Calculated properties

* amorphous In-Ga-Zn-O (In:Ga:Zn = 1:1:4), O atom (bonded to 2 Ga and 1 Zn; 3.71 Å from the defect) at interstitial H (charge +1; as a hydroxyl; nearest metals Zn at 2.4 Å, Ga at 2.4 Å, Zn at 2.6 Å, In at 2.7 Å and Ga at 3.3 Å): LAK on r2SCAN geometries (remark: such values missed their lab check; a learned potential made the glass; includes a lasting rearrangement of the glass) ¹⁷O quadrupolar coupling constant C_Q 5.48 MHz
* monolayer AlInSeTe2 in the α-In2Se3 structure (bottom to top: Te-Al-Se-In-Te), polar form taken as the one with the 4-coordinated metal below, here a different polar stacking, AbBaC, at that form's lattice constant: r2SCAN (remark: not checked against measurements) relative energy with respect to the polar structure 9.90 meV per 5-atom cell
* diamond cubic silicon [Fd-3m], pair made of an interstitial chromium atom and a gold substitutional, charge -1, spin 2, about Cs symmetry, nucleus: Si with 3 Si at 2.34 to 2.36 Å, 1 Au at 2.48 Å and 1 Cr at 2.68 Å, 2.68 Å from the atom with the most spin, mean of 2 alike: HSE06 (remark: sensitive to the k-mesh; the isotropic part lacks core polarization) isotropic hyperfine constant a(²⁹Si) 33.7 MHz, b(²⁹Si) (A∥ = a + 2b) 3.94 MHz
* the gas-phase protolysis WBr5 + CH3OH → W(CH3O)Br4 + HBr: r2SCAN-D4//ωB97X-D3(BJ) (remark: the same calculation in ωB97M-V missed its lab check on transition metals' reaction enthalpies; strong spin-orbit coupling is left out) 298 K reaction enthalpy -42.8 kJ mol⁻¹
* Ti diffusion along the coincidence interface of Ru(0001) with Al-terminated α-Al2O3(0001), 3:1 coincidence cell, rotation angle 30°, Al2O3 strained by -1.6% and -1.6%: PBEsol (remark: the same calculation in r2SCAN missed its lab check; an idealized interface; the cell's two interfaces act on each other across the thin layer) energy of Ti in the substitutional position above its ground-state configuration there 0.00 eV, relative energy of the substitutional Ti–vacancy pair on Ru sites, referenced to the most stable Ti state there 1.10 eV, relative stability of the Ti interstitial/interstitialcy (energy above the lowest-energy Ti state there) 3.07 eV
* reaction MoCp2Cl2* + H* → MoCp2Cl* + HCl* on Mo(110) precovered with 11.4 H per nm², surface cell area 1.75 nm²: r2SCAN+rVV10//rev-vdW-DF2 (remark: the same calculation in rev-vdW-DF2 missed its lab check on clean surfaces' barriers; an adsorbed state may be short-lived; a lower path, on which other bonds change too, may exist; only an estimate, as no saddle converged) activation energy relative to the separately adsorbed reactants 3.27 eV
* unpassivated (0001) face of hexagonal La2O3, ordered monolayer of the thiol C8H18S (R-SH → RS* + H*, R = octyl, H* on a surface anion), molecules packed at 3.74 per nm², 2 to a cell: rev-vdW-DF2 (remark: this kind of calculation missed its lab check; includes a rearrangement of the surface) film thickness from the topmost atom of the uncoated substrate to the topmost atom of the monolayer, ignoring hydrogen 9.0 Å
* gaseous YCp(SiH3), name: (cyclopentadienyl)(silyl)yttrium: ωB97M-V//ωB97X-D3(BJ) (remark: not checked against measurements) IE_ad 5.44 eV
* cubic yttrium oxide, substitutional silicon on the yttrium site, Y site surrounded by 6 O atoms averaging 2.28 Å away, m_tot(q = -1) = 0 μB, m_tot(q = -2) = 1 μB, q = -1 not in its ground-state configuration: HISS (remark: it has rearranged away from the named sites; such barriers missed their lab check, and real ones can be far lower) classical thermal barrier for electron capture from the 1D configuration-coordinate model, starting charge state -1 0.01 eV, non-radiative electron-capture barrier by Marcus theory, starting from charge state -1 0.01 eV
* O_i near the Al2O3/4H-SiC(0001) interface, 5.2 Å into the amorphous Al2O3 from interface 2, the C face, (000-1), of 4H-SiC against Al2O3, bonded to 2 Al at charge 0, bonded to 3 Al at charge -2: HSE06 (remark: one site in one model; a metastable level; the defect moves or rebonds away from this site; this method missed its lab check; includes rebonding) total mass-weighted displacement, 0/-1 12.7 amu^½ Å
* SiCl4(ads) on CoSi(100) (Co/Si-terminated, precovered with Cp at 1.9 × 10¹⁴ cm⁻²), surface cell area 1.56 nm²: rev-vdW-DF2 (remark: this method missed its lab check on clean surfaces) E_ads (negative if bound) -0.70 eV
* bare GaN(10-10), reaction NH3 → NH2* + H* (dissociative adsorption), 0.99 nm² cell: HSE06-D3(BJ)//r2SCAN+rVV10 (remark: not checked against measurements) precursor-state adsorption energy before reaction (negative = bound) -1.62 eV, energy of reaction, from isolated reactants to product -1.69 eV, energy of the product at the best site found, relative to the separated reactants -2.11 eV
* gaseous SbCl2(OtBu), name: (tert-butoxo)dichloroantimony: r2SCAN-D4//ωB97X-D3(BJ) (remark: not checked against measurements) VIE 9.53 eV, adiabatic electron affinity EA_ad 1.59 eV, anion VDE 3.08 eV
* a parallel bilayer of GaSe-type AlS on PtS2 in AbC BccB stacking, sites lettered from the bottom, anions in capitals, strained to a common lattice: HSE06 on r2SCAN+rVV10 geometries (remark: not checked against measurements) energy of the top of the valence band measured from the vacuum level on the upper side, at 0.27 of the distance from Γ to K -6.571 eV, fraction of the VBM probability density in layer 1 from the bottom 44 %, fraction of the VBM probability density in layer 2 from the bottom 56 %, E_C − E_vac (vacuum above, CBM at k = Γ + 0.46(M − Γ)) -4.297 eV, CBM weight on layer 1 from the bottom 98 %, CBM weight on layer 2 from the bottom 2 %
* Ni2Si [Pnma], Ag on Si's site: r2SCAN (remark: not checked against measurements) defect formation energy of dissolved Ag, chemical potentials fixed by bulk Ag and bulk Si 2.56 eV
* near-interface V_Si-H defect at SiO2 on the polar faces of 4H-SiC, 4H-SiC(0001) Si-face/SiO2, interface no. 1, 0.7 Å on the semiconductor side: HSE06 (remark: one site in one model; a broken-symmetry spin state; this method missed its lab check) defect level (-1/-2) above E_V of 4H-SiC 1.88 eV
* Ge(100)-(2×1), SH + H on every dimer, non-alternating (all SH on the same side of the dimer row), reaction S-H* + TiCl4 → S-TiCl3* + HCl (first ligand exchange), 1.28 nm² surface cell: r2SCAN+rVV10 r(Ti-S), bond formed, in the product geometry 2.27 Å
* Ni(CH2CHCH2)2_ad on the NiSi(111) facet terminated by both Ni and Si and already bearing H adatoms at an areal density of 2.6 nm⁻², surface cell area 1.16 nm²: RPBE//rev-vdW-DF2 (remark: the same calculation in rev-vdW-DF2 missed its lab check on clean surfaces; the layer rearranges into a higher form than its reference, and a lower one may exist) E_ads (negative if bound) -0.67 eV, shift in adsorption energy vs. the clean surface (positive if weaker) 1.11 eV
* oxidative addition reaction CuI + CH3OH → CuH(CH3O)I in the gas phase: ωB97M-V//ωB97X-D3(BJ) triplet-path quantum tunneling correction factor (Eckart method, highest TS, T = 100 °C) 4.3, triplet-path quantum tunneling correction factor (Eckart method, highest TS, T = 200 °C) 2.3, triplet-path quantum tunneling correction factor (Eckart method, highest TS, T = 300 °C) 1.7, triplet-path quantum tunneling correction factor (Eckart method, highest TS, T = 400 °C) 1.5
* amorphous In-Ga-Zn-O (In:Ga:Zn = 3:1:1), Zn atom (bonded to 4 O; 3.91 Å from the defect) at interstitial H (charge -1; as H on metal; nearest metals Zn at 1.6 Å, In at 2.3 Å, In at 2.6 Å, Zn at 3.7 Å and Ga at 3.7 Å): HSE06 on r2SCAN geometries (remark: such values missed their lab check; a learned potential made the glass; usually not the lowest form at this charge; includes a lasting rearrangement of the glass) QCC C_Q for Zn-67 30.9 MHz
* ZB indium phosphide, pair made of a phosphorus vacancy defect and substitutional carbon on the phosphorus site, charge 0, C1 symmetry, local vibrational mode: the highest of 3, mainly a stretch of In-C: r2SCAN ¹²C→¹³C isotope shift of the harmonic frequency for the defect's C atom -21.1 cm⁻¹
* β-Si3N4(0001) with NH2 and NH coverages of 6.0 and 6.0 nm⁻², band of the umbrella of CH3 bonded to C (mixed with the wag of CH2 bonded to C and N; one mode per cell) at the reacting site after the step N-Hf(NH2)(NEtMe)2* + NH3 → N-Hf(NH2)2(NEtMe)* + HNEtMe (earlier: Hf(NEtMe)4 binds at N-H and loses NEtMe as HNEtMe, then NH3 replaces the grafted group's NEtMe with NH2, releasing HNEtMe), cell area 1.5 nm²: r2SCAN+rVV10 (remark: not checked against measurements; the product may have lower forms) surface-normal component of the infrared intensity per cell 0.4 km/mol
* gas-phase oxidative addition Rh(EtCp)(CO) + CH3OH → RhH(CH3O)(EtCp)(CO): ωB97X-D3(BJ) net charge on the Rh atom in reactant 1 by Hirshfeld partitioning 0.21 e, second reactant's reacting O–H bond length 0.96 Å, O–H Mayer bond order in the second reactant (reacting bond) 0.98, q_Hirshfeld(O) in reactant 2 -0.26 e
* third intermediate in the aqueous cleavage of the Si-O bond of Si(OH)2F-OH by water (helped by H3PO4), 3 further explicit waters, etchant at 1 mol/L, associative path; at this point: adduct: B3LYP-D4/C-PCM r(Si–O_leaving) 1.848 Å
* OH-terminated α-cristobalite SiO2(101), 4.9 single SiOH/nm², reaction O-Fe(acac)2* + H2O → O-Fe(OH)(acac)* + Hacac (co-reactant's ligand exchange; following O-H* + Fe(acac)3 → O-Fe(acac)2* + Hacac; the grafted Fe is bonded to one O of the surface), 1.63 nm² surface cell: ωB97M-V//r2SCAN+rVV10 (remark: not checked against measurements) precursor-state adsorption energy before reaction (negative = bound) -0.77 eV, reaction energy with both reactants and products at infinite separation 0.87 eV, product-complex energy relative to the separated reactants (products adsorbed, not yet desorbed) 0.14 eV, energy needed to release the adsorbed product into the gas phase 0.73 eV
* PZT 50/50 [R3m], substitutional phosphorus on the oxygen site, at the 9b position surrounded by 1 Zr, 1 Ti and 1 Pb atoms at 2.19 Å on average, taking μ from the elemental phases: r2SCAN with HSE06 band edges (remark: an unsure finite-size correction; not checked against measurements) formation energy ΔE_f with the Fermi level at the center of the bandgap 3.74 eV, ground-state defect charge for E_F − E_V = E_g/2 7 e
* F interstitial in an amorphous SiO2 stack sandwiched between TaN(001) electrodes, with 4.0 more O atoms per nm², N = 8.0×10¹³ cm⁻², 1.7 Å from the electrode's outermost plane at interface 1: LAK (remark: one site in one model; not checked against measurements) defect formation energy at the electrode Fermi level, referenced to F2 molecules -4.41 eV
* dissociative electron capture by gaseous GaCl2(NiPr2) to give GaCl(NiPr2) + Cl⁻: ωB97M-V//ωB97X-D3(BJ) (remark: not checked against measurements) thermodynamic threshold energy at 0 K 0.78 eV
* gaseous Mn(hmds)2(thf)2, derived from the crystal (space group P21/c, 4 formula units per primitive cell): rev-vdW-DF2 net dipole moment 7.37 D, average Mn–N bond length 1.995 Å, average Mn–O bond length 2.272 Å
* bromellite (beryllium oxide), pair made of an interstitial hydrogen atom and substitutional boron on the beryllium site, charge-state-specific ground-state geometry: DD-r2SCAN (remark: not checked against measurements) P_min (q = -2, E_F at VBM), lowest principal value of the elastic dipole tensor P_ij (P > 0 for expansion) 7.6 eV, middle of the three eigenvalues of the elastic dipole P, charge state q = -2, Fermi level pinned at the VBM, P > 0 for expansion 27.1 eV, highest principal component of the elastic dipole tensor, P_max (charge state -2, Fermi level at the valence band maximum, positive for expansion of the host) 35.6 eV
* B solute at the Σ5(001) twist GB in bcc W, 1.0 solutes per nm² of boundary: RPBE (remark: the same calculation in r2SCAN missed its lab check) segregation energy at the most favorable segregation site, referenced to the lowest-energy bulk W site (negative means segregation is favorable) -4.06 eV
* gas-phase dissociation VO(OEt)3 → VO(OEt)2 + OEt: r2SCAN-D4//ωB97X-D3(BJ) (remark: not checked against measurements; a structure keeps a stray imaginary mode) BDE at 0 K 3.77 eV